Calculated properties

We ran PBEsol+DMFT at 600 K with a fixed double counting on rhombohedral Mn3CrTiHf [R-3m, No. 166] and found that its magnetic-ion character at the poorer band edge in DMFT, set to 0 if gapless or if a wide band determines the gap is 0.00 %. We ran PBEsol+DMFT at 600 K with a fixed double counting on orthorhombic AlFeSi2 [Cmcm, No. 63] and found that its magnetic-ion character at the poorer band edge in DMFT, set to 0 if gapless or if a wide band determines the gap is 0.00 %.